DFT results

- amorphous InGaZnO_x (In/Ga/Zn molar ratio 3/1/1), O atom (bonded to 1 In and 3 Zn; 3.84 Å from the defect) at interstitial H (charge -1; as a hydroxyl; nearest metals Zn at 2.3 Å, Zn at 2.5 Å, In at 2.5 Å, In at 2.8 Å and Ga at 3.0 Å): DFT (r2SCAN) (remark: such values missed their lab check; a learned potential made the glass; metals trap two of the electrons, and in HSE06 such forms are almost never as stable as charge +1; includes a lasting rearrangement of the glass) quadrupole coupling C_Q of ¹⁷O 3.26 MHz, field-gradient asymmetry η 0.80
- amorphous In-Ga-Zn oxide (In:Ga:Zn = 1:1:2), O atom (bonded to 2 In and 2 Zn; 2.80 Å from the defect) at an O vacancy (charge +2; the missing O was bonded to 1 In, 1 Ga and 2 Zn; nearest metals Zn at 2.4 Å, Zn at 2.4 Å, Ga at 2.6 Å, Zn at 3.3 Å and Ga at 3.4 Å): LAK on r2SCAN geometries (remark: such values missed their lab check; a learned potential made the glass; includes a lasting rearrangement of the glass; the sign means little, as η is near 1) quadrupole coupling C_Q of ¹⁷O -1.31 MHz
- non-crystalline In-Ga oxide of metal composition In:Ga = 1:5, O atom (bonded to 1 In and 2 Ga; to 1 In and 3 Ga without the defect; 3.63 Å from the defect) at interstitial H (charge -1; as a hydroxyl; nearest metals Ga at 2.5 Å, In at 2.5 Å, Ga at 2.5 Å, Ga at 2.8 Å and In at 2.9 Å): LAK on r2SCAN geometries (remark: such values missed their lab check; a learned potential made the glass; metals trap two of the electrons, and in HSE06 such forms are almost never as stable as charge +1) quadrupole coupling C_Q of ¹⁷O -3.88 MHz
- amorphous In-Ga-Zn oxide (In:Ga:Zn = 2:2:1), O atom (bonded to 2 In and 1 Ga; 3.98 Å from the defect) at interstitial H (charge -1; as a hydroxyl; nearest metals Ga at 2.5 Å, In at 2.7 Å, Ga at 3.2 Å, In at 3.2 Å and Ga at 3.5 Å): LAK on r2SCAN geometries (remark: such values missed their lab check; a learned potential made the glass; it may ionize in a larger cell; metals trap two of the electrons, and in HSE06 such forms are almost never as stable as charge +1; includes a lasting rearrangement of the glass) quadrupole coupling C_Q of ¹⁷O 4.84 MHz
- amorphous InGaZnO_x (In/Ga/Zn molar ratio 5/1/3), O atom (bonded to 3 In; 3.06 Å from the defect) at interstitial H (charge -1; as H on metal; nearest metals Zn at 1.7 Å, In at 1.9 Å, In at 2.9 Å, Zn at 3.1 Å and In at 3.5 Å): LAK on r2SCAN geometries (remark: such values missed their lab check; a learned potential made the glass; usually not the lowest form at this charge; includes a lasting rearrangement of the glass) quadrupole coupling C_Q of ¹⁷O 5.65 MHz
- amorphous InGaZnO_x (In/Ga/Zn molar ratio 1/1/4), O atom (bonded to 4 Zn at 1.90 to 2.05 Å), defect-free, melt-quenched sample 3: HSE06 on r2SCAN geometries (remark: such values missed their lab check; a learned potential made the glass) quadrupole coupling C_Q of ¹⁷O 2.78 MHz
- amorphous InGaZnO4 of low density (5.53 g/cm³), O atom (of a hydroxyl; neighbours Ga at 1.87 Å (which has 3 O), In at 2.18 Å (5 O); H at 0.984 Å; 0.98 Å from the defect) at an O vacancy holding two H (charge +2; as one H on metal and a hydroxyl; the missing O was bonded to 3 In and 1 Ga; nearest metals Ga at 1.9 Å, In at 2.3 Å, In at 2.4 Å, In at 2.6 Å and In at 3.5 Å): HSE06 on r2SCAN geometries (remark: such values missed their lab check; a learned potential made the glass; includes a lasting rearrangement of the glass) quadrupole coupling C_Q of ¹⁷O 7.46 MHz, field-gradient asymmetry η 0.44
- non-crystalline In-Zn oxide of metal composition In:Zn = 1:3, O atom (bonded to 2 In and 1 Zn; to 3 In and 1 Zn without the defect; 2.44 Å from the defect) at an O vacancy holding one H (charge +1; as H on metal; the missing O was bonded to 2 In and 1 Zn; nearest metals Zn at 1.8 Å, In at 2.1 Å, Zn at 2.7 Å, In at 2.7 Å and Zn at 2.9 Å): DFT (r2SCAN) (remark: such values missed their lab check; a learned potential made the glass; includes a lasting rearrangement of the glass) quadrupole coupling C_Q of ¹⁷O 3.75 MHz, field-gradient asymmetry η 0.49
- amorphous-phase Ga2O3, O atom (neighbours Ga at 1.84 Å (which has 4 O), Ga at 1.89 Å (5 O), Ga at 2.13 Å (5 O); 2.47 Å from the defect) at an O vacancy holding one H (charge -1; as H on metal; the missing O was bonded to 3 Ga; nearest metals Ga at 1.3 Å, Ga at 1.6 Å, Ga at 2.6 Å, Ga at 3.5 Å and Ga at 3.5 Å): LAK on r2SCAN geometries (remark: such values missed their lab check; a learned potential made the glass; metals trap two of the electrons, and in HSE06 such forms are almost never as stable as charge +1) quadrupole coupling C_Q of ¹⁷O -2.80 MHz, field-gradient asymmetry η 0.86
- non-crystalline In-Zn oxide of metal composition In:Zn = 1:5, O atom (neighbours Zn at 1.92 Å (which has 4 O), Zn at 1.94 Å (4 O), Zn at 1.95 Å (4 O), Zn at 2.14 Å (4 O); 2.42 Å from the defect) at interstitial H (charge -1; as H on metal; nearest metals Zn at 1.6 Å, Zn at 1.7 Å, Zn at 2.7 Å, Zn at 2.7 Å and Zn at 2.8 Å): LAK on r2SCAN geometries (remark: such values missed their lab check; a learned potential made the glass; usually not the lowest form at this charge) quadrupole coupling C_Q of ¹⁷O 2.81 MHz, field-gradient asymmetry η 0.73
- non-crystalline In-Ga oxide of metal composition In:Ga = 1:1, O atom (bonded to 1 In and 2 Ga; 3.13 Å from the defect) at an O vacancy holding one H (charge +1; as H on metal; the missing O was bonded to 2 In and 1 Ga; nearest metals Ga at 1.7 Å, In at 2.1 Å, In at 2.8 Å, Ga at 3.1 Å and Ga at 3.2 Å): LAK on r2SCAN geometries (remark: such values missed their lab check; a learned potential made the glass) quadrupole coupling C_Q of ¹⁷O 4.07 MHz
- amorphous In-Ga-Zn oxide (In:Ga:Zn = 1:2:1), O atom (bonded to 3 Ga; 3.21 Å from the defect) at an O vacancy (charge 0; the missing O was bonded to 1 In, 2 Ga and 1 Zn; nearest metals In at 1.4 Å, Ga at 1.8 Å, Zn at 2.5 Å, Ga at 2.5 Å and Ga at 3.5 Å): DFT (r2SCAN) (remark: such values missed their lab check; a learned potential made the glass) quadrupole coupling C_Q of ¹⁷O 5.22 MHz, field-gradient asymmetry η 0.11
- amorphous InGaZnO_x (In/Ga/Zn molar ratio 10/1/1), O atom (bonded to 3 In and 1 Zn; 3.60 Å from the defect) at an O vacancy (charge 0; the missing O was bonded to 3 In; nearest metals In at 1.7 Å, In at 2.1 Å, In at 2.1 Å, In at 3.1 Å and In at 3.6 Å): HSE06 on r2SCAN geometries (remark: such values missed their lab check; a learned potential made the glass) quadrupole coupling C_Q of ¹⁷O 4.01 MHz
- amorphous In-Zn oxide (In:Zn = 1:1), O atom (bonded to 1 In and 3 Zn; 3.24 Å from the defect) at interstitial H (charge -1; as a hydroxyl; nearest metals In at 2.7 Å, In at 2.7 Å, In at 2.9 Å, In at 3.1 Å and Zn at 3.1 Å): LAK on r2SCAN geometries (remark: such values missed their lab check; a learned potential made the glass; it may ionize in a larger cell; metals trap two of the electrons, and in HSE06 such forms are almost never as stable as charge +1; includes a lasting rearrangement of the glass) quadrupole coupling C_Q of ¹⁷O 1.58 MHz
- non-crystalline Ga-Zn oxide of metal composition Ga:Zn = 1:2, O atom (bonded to 2 Ga and 1 Zn; 3.84 Å from the defect) at an O vacancy (charge +2; the missing O was bonded to 4 Zn; nearest metals Zn at 2.2 Å, Zn at 2.6 Å, Zn at 3.0 Å, Ga at 3.1 Å and Zn at 3.2 Å): HSE06 on r2SCAN geometries (remark: such values missed their lab check; a learned potential made the glass) quadrupole coupling C_Q of ¹⁷O 5.40 MHz
- amorphous In-Ga-Zn oxide (In:Ga:Zn = 1:3:2), O atom (bonded to 2 Ga and 1 Zn; 3.15 Å from the defect) at an O vacancy holding one H (charge +1; as H on metal; the missing O was bonded to 1 In, 1 Ga and 1 Zn; nearest metals Zn at 1.8 Å, In at 2.2 Å, Ga at 2.7 Å, Zn at 3.3 Å and Zn at 3.7 Å): LAK on r2SCAN geometries (remark: such values missed their lab check; a learned potential made the glass) quadrupole coupling C_Q of ¹⁷O 5.11 MHz
- amorphous In2O3, O atom (bonded to 4 In; to 3 In without the defect; 3.94 Å from the defect) at interstitial H (charge -1; as H on metal; nearest metals In at 1.8 Å, In at 1.9 Å, In at 3.2 Å, In at 3.3 Å and In at 3.4 Å): DFT (r2SCAN) (remark: such values missed their lab check; a learned potential made the glass; usually not the lowest form at this charge; includes a lasting rearrangement of the glass) quadrupole coupling C_Q of ¹⁷O 2.00 MHz, field-gradient asymmetry η 0.53
- amorphous InGaZnO_x (In/Ga/Zn molar ratio 5/1/6), O atom (bonded to 2 In and 2 Zn at 2.03 to 2.23 Å), defect-free, melt-quenched sample 3: HSE06 on r2SCAN geometries (remark: such values missed their lab check; a learned potential made the glass) quadrupole coupling C_Q of ¹⁷O 2.74 MHz
- amorphous InGaZnO_x (In/Ga/Zn molar ratio 4/2/3), O atom (neighbours Zn at 1.89 Å (which has 4 O), In at 2.07 Å (4 O), In at 2.15 Å (6 O); 2.56 Å from the defect) at interstitial H (charge -1; as H on metal; nearest metals In at 1.8 Å, In at 2.0 Å, Ga at 2.8 Å, Zn at 3.3 Å and Zn at 3.4 Å): HSE06 on r2SCAN geometries (remark: such values missed their lab check; a learned potential made the glass; usually not the lowest form at this charge; includes a lasting rearrangement of the glass) quadrupole coupling C_Q of ¹⁷O 4.37 MHz, field-gradient asymmetry η 0.08
- amorphous InGaZnO_x (In/Ga/Zn molar ratio 1/3/6), O atom (bonded to 1 In and 2 Ga; 3.78 Å from the defect) at interstitial H (charge +1; as a hydroxyl; nearest metals Zn at 2.4 Å, Zn at 2.5 Å, Zn at 2.5 Å, Zn at 2.6 Å and Ga at 2.8 Å): DFT (r2SCAN) (remark: such values missed their lab check; a learned potential made the glass) quadrupole coupling C_Q of ¹⁷O 5.37 MHz, field-gradient asymmetry η 0.18
- amorphous In-Ga oxide (In:Ga = 3:1), O atom (bonded to 1 In and 2 Ga; 2.80 Å from the defect) at an O vacancy holding one H (charge +1; as H on metal; the missing O was bonded to 1 In and 2 Ga; nearest metals Ga at 1.7 Å, In at 2.2 Å, Ga at 2.4 Å, Ga at 2.7 Å and Ga at 3.5 Å): DFT (r2SCAN) (remark: such values missed their lab check; a learned potential made the glass) quadrupole coupling C_Q of ¹⁷O 5.14 MHz, field-gradient asymmetry η 0.37
- amorphous Ga-Zn oxide (Ga:Zn = 5:1), O atom (bonded to 3 Ga and 1 Zn; 4.00 Å from the defect) at interstitial H (charge +1; as a hydroxyl; nearest metals Ga at 2.5 Å, Zn at 2.6 Å, Ga at 2.8 Å, Ga at 3.4 Å and Zn at 3.5 Å): LAK on r2SCAN geometries (remark: such values missed their lab check; a learned potential made the glass; includes a lasting rearrangement of the glass) quadrupole coupling C_Q of ¹⁷O -1.70 MHz
- amorphous InGaZnO_x (In/Ga/Zn molar ratio 2/1/1), O atom (bonded to 2 In and 2 Zn; 2.49 Å from the defect) at an O vacancy holding one H (charge -1; as H on metal; the missing O was bonded to 1 In, 1 Ga and 2 Zn; nearest metals In at 1.8 Å, Zn at 2.0 Å, Zn at 2.3 Å, Ga at 2.7 Å and Ga at 3.5 Å): HSE06 on r2SCAN geometries (remark: such values missed their lab check; a learned potential made the glass; it may ionize in a larger cell; metals trap two of the electrons, and in HSE06 such forms are almost never as stable as charge +1) quadrupole coupling C_Q of ¹⁷O -1.78 MHz